First-principles data

TiB2 (P6/mmm), O hopping between interstitial positions, at the highest saddle for diffusion within the (001) plane, O next to 2 B | r2SCAN meta-GGA (remark: rough, from a coarse k-mesh) | Ω_rel: 10.5 Å³
CN* → C* + N* on Mo(321) | harmonic transition-state theory on optB88-vdW//rev-vdW-DF2 (remark: the same calculation in rev-vdW-DF2 missed its lab check on barriers) | base-10 logarithm of the forward reaction rate constant in s⁻¹ at 200 °C: 1.4 | base-10 logarithm of the forward reaction rate constant in s⁻¹ at 300 °C: 3.4 | base-10 logarithm of the forward reaction rate constant in s⁻¹ at 400 °C: 4.8 | log10 of the reverse reaction rate per site in s⁻¹ at unit coverages and 300 °C: 1.4
an adatom of Bi on free-standing monolayer 1T-ZrS2 | r2SCAN+rVV10 (remark: not checked against measurements) | formation energy in the neutral charge state (μ_Bi from bulk Bi): 1.87 eV
Ni2Si (Pnma), free-standing 0.64 nm diameter [001] nanowire, 21 atoms per repeat, as Ni14Si7, 300 K, current along the wire | PBEsol on rescaled r2SCAN geometries (remark: not checked against measurements; very sensitive to the Fermi level) | ballistic conductance G with a rigid -0.2 eV shift of the Fermi level: 3.50 G₀ | ballistic conductance G with a rigid -0.1 eV shift of the Fermi level: 2.78 G₀ | ballistic conductance G with a rigid +0.1 eV shift of the Fermi level: 3.46 G₀ | ballistic conductance G with a rigid +0.2 eV shift of the Fermi level: 2.71 G₀
otherwise hydrogen-terminated Si(001) 2x1 surface with rebonded SB-type steps, reaction PH2* + H* → PH* + H2(g) (elimination from an adsorbed fragment; the group's H leaves with the other site's H) at two neighbouring rebonded atoms at a step's foot (Si-PH2 and Si-H), 4.73 nm² cell | r2SCAN+rVV10 (remark: not checked against measurements; the path's product lies well above the lowest) | reaction energy ΔE_r to the isolated products: 2.36 eV | reaction energy ΔE before by-product desorption, products adsorbed: 2.34 eV | desorption energy of the gaseous product: 0.02 eV
free-standing HfO2 slab (parent phase: tetragonal P42/nmc, orientation: (001), cation layers: 2), indexed on a 3.6 × 3.6 × 5.2 Å cell, in-plane lattice relaxed, with areas as cut, bare, held to its symmetry | one-shot HSE06 on r2SCAN+rVV10 orbitals and geometries (remark: this method missed its lab check; keeps its phase only while its symmetry is held; the k-mesh can miss a band edge) | ionization energy (IE) from the bulk VBM to the mean vacuum level of the two faces: 8.81 eV
monoclinic (P21/c) ZrO2 with Gd on 6.25% of the cation sites and Ta on 6.25% of the cation sites, stress-free, one quasi-random Zr28Gd2Ta2O64 cell | DFT-LDA (remark: not checked against measurements; 4f levels left out) | calculated band gap (counting any defect levels): 3.50 eV
gaseous PH2(SiMe3), name: (trimethylsilyl)phosphine | ωB97M-V without VV10//ωB97X-D3(BJ) (remark: not checked against measurements) | isotropic static electronic polarizability: 14.1 Å³
a-InGaZnO4 model prepared by cooling at 3 K/ps, Ga atom (with a share of the trapped electrons; neighbours O at 1.83, 1.83 and 1.91 Å; nearest metal Zn at 2.57 Å; 1.46 Å from the defect) at an O vacancy (charge 0; the missing O was bonded to 2 In, 1 Ga and 1 Zn; nearest metals Ga at 1.5 Å, Zn at 1.8 Å, In at 2.0 Å, In at 2.5 Å and Zn at 3.3 Å) | r2SCAN meta-GGA (remark: a learned potential made the glass) | gain ΔN_s in sphere-integrated s-state occupation, referenced to the same atom in the defect-free system: 0.06
clean AlAs(110) surface, reaction SiH4(g) → SiH3* + H* (dissociative adsorption; SiH3 goes to the As atom and H to the Al atom) at two bonded surface atoms (bare Al and bare As), 1.36 nm² cell | RPBE//r2SCAN+rVV10 (remark: r2SCAN+rVV10 missed its lab check on barriers) | intrinsic activation energy (adsorbed state to transition state): 0.87 eV | transition state energy E_TS referenced to the non-interacting reactants: 0.91 eV | E_a,rev: 1.01 eV | overall barrier height, max(E_j − E_i) over all states i and later states j: 0.91 eV
isolated slab with 6 metal-atom layers built from bulk ferroelectric Pca21 ZrO2 in the (010) orientation, polar axis c, with 2 HCl taken up on each face per 27 Å² cell | r2SCAN+rVV10 (remark: not checked against measurements) | surface stress along the 5.08 Å cell edge (tensile positive): -1.51 N/m | diagonal component of the surface stress tensor perpendicular to the 5.08 Å lattice vector (tension taken as positive): -1.88 N/m | magnitude of the surface shear stress along the 5.08 Å cell edge: 0.01 N/m
the gas-phase reaction In(OtBu)3 + H2O → In(OH)(OtBu)2 + tBuOH | transition-state theory on ωB97M(2)//PBE0-D3(BJ) (remark: not checked against measurements; the saddle lies below the separated products; the reactants first form a complex; the barrier from the reactants' complex may be much higher) | lg(k′/s⁻¹) at 300 °C and 100 Pa coreactant partial pressure, pseudo-first-order: 6.7 | lg(k′/s⁻¹) at 400 °C and 100 Pa coreactant partial pressure, pseudo-first-order: 6.1
SiO2/Si(110) interface, Si dangling bond (backed by three Si, a centre of the Pb family) near the interface, 0.7 Å into the Si from interface 2, total charge 0, reaction: Si• + H2 → Si-H + H | HISS + transition-state theory with a kT/h prefactor (remark: one path at one site in one model; the bonds that change differ from those named; the released atom ends up bonded, not free; the same calculation in HSE06 missed its lab check) | log10 k_f (k_f in s⁻¹, ZPE-corrected) at 125 °C: 1.2 | log10 k_f (k_f in s⁻¹, ZPE-corrected) at 400 °C: 6.2 | log10 of the ZPE-corrected reverse rate constant in s⁻¹ at 125 °C: 6.6 | log10 of the ZPE-corrected reverse rate constant in s⁻¹ at 400 °C: 9.4
a-Si3N4 with 4.3 NH2/nm² and 4.3 NH/nm², reaction N-H* + Hf(MeCp)2Me(OMe) → N-Hf(MeCp)2Me* + MeOH (Hf(MeCp)2Me(OMe) = methoxo(methyl)bis(methylcyclopentadienyl)hafnium) at a full inhibitor layer of acetylacetone (enol) (bound by Hacac + NH2* → C5H7O2* + NH3; 3.4 per nm²), less one molecule per cell,, 1.16 nm² cell, gas at 10 Pa | transition-state theory on r2SCAN+rVV10 (remark: not checked against measurements; a higher saddle may lie on the way; a spectator ligand has slipped on or left its metal; its edge-sharing tetrahedra may be unusually reactive; one patch of a glass that a learned potential made; the slab has a lower form; with estimated vibrations) | log10 A (s⁻¹), reaction from the adsorbed state, 250 °C: 9.8 | decadic logarithm of the rate coefficient in s⁻¹ for reaction out of the adsorbed state at 250 °C: -22.3
Ta(NH3)F2* isomerization to Ta(NH2)(HF)F* on ε-TaN(10-11) (N termination) | RPBE//rev-vdW-DF2 (remark: only an estimate, as no saddle converged; further bonds break past the saddle) | E_TS − E_IS, with the adsorbed reactant as initial state: 2.29 eV
CaTiO3 perovskite, (001) film at +2% biaxial strain, space group Pmn21 | HSE06 on r2SCAN+rVV10 geometries (remark: not checked against measurements) | calculated band gap: 4.23 eV
reaction AlI* → Al* + I* on Al/Ni-terminated NiAl(110) precovered with 3.2 I per nm², 0.94 nm² cell | rev-vdW-DF2 (remark: the barrier may be too high, as the path starts above the reactants' lowest state; an earlier saddle may be higher) | length of the breaking Al-I bond in the transition state: 4.15 Å | TS imaginary mode frequency with a frozen slab (absolute value): 35 cm⁻¹ | net atomic Bader charges summed over the adsorbate in the transition state: 0.19 e | ZPVE correction to the forward barrier height: -0.03 eV
bare C54-TiSi2(001), C atom (bonded to H, 2 C and Ru; one of 4 alike) of intact adsorbed RuCp2, coverage 0.64 per nm² | RPBE ΔSCF on r2SCAN+rVV10 geometries (remark: its lab check passed, but had no case like this; the thin slab distorts; the surface is metastable, as it has a lower form; partly dissociated, with a bond stretched by over 18%) | binding energy E_b of the carbon 1s level with respect to the Fermi energy after calibration to one experimental line: 284.82 eV
L12 Al3Sc, Si_Al | r2SCAN meta-GGA (remark: not checked against measurements) | lowest principal elastic dipole moment (positive sign: defect expands the lattice): -2.6 eV | second-largest principal component of the elastic dipole tensor (positive if the defect expands the lattice): -2.6 eV | maximum eigenvalue of the elastic dipole tensor P_ij (positive = expansive): -1.3 eV
the gas-phase dissociation As(vinyl)2 → As(vinyl) + C2H3 | PBE0-D3(BJ)//ωB97X-D3(BJ) (remark: not checked against measurements) | bond dissociation energy (BDE) at 0 K: 3.08 eV
EtSH adsorbed on bare RuO2(110), coverage 0.85 per nm², reacted: split into C2H5S (on Ru) and H (on O), 1 S-H bond opened | r2SCAN+rVV10 (remark: this method missed its lab check; the slab's magnetism is unchecked; the slab's magnetism is probably much exaggerated; other products may be lower) | adsorption energy with surface reaction, referenced to the gas-phase molecule (exothermic negative): -2.46 eV
Ti(N(CH3)2)4 adsorbed on Si-terminated TiSi(210) (axes b < c < a) | rev-vdW-DF2 (remark: this method missed its lab check on binding energies; some starts fell apart, so it may be short-lived) | G_ads (harmonic), 10 Pa, 200 °C: -0.07 eV | G_ads (harmonic), 10 Pa, 300 °C: 0.29 eV | G_ads (harmonic), 10 Pa, 400 °C: 0.65 eV
acid dissociation [Zn(SO4)(H2O)5] ⇌ [Zn(SO4)(OH)(H2O)4]⁻ + H⁺ in water, ligand, in any protonation state: sulfate | ωB97M-V/SMD//B3LYP-D4 with 12 explicit outer waters plus a DLPNO-CCSD(T) correction found without them (remark: the same calculation in ωB97M-V/SMD missed its lab check; the method's mean absolute error on like measurements is 1.9 log units) | pKa value at 25 °C: 8.0
interstitial H in amorphous In-Ga-Zn oxide (In:Ga:Zn = 2:1:2), 161-atom sample no. 1, Fermi level at the conduction band minimum, against ½H2 | HSE06 hybrid DFT (remark: a learned potential made the glass; the activation energy is too high, to judge by measurements) | formation energy of the most stable site plus percolation barrier for migration, charge +1: 0.14 eV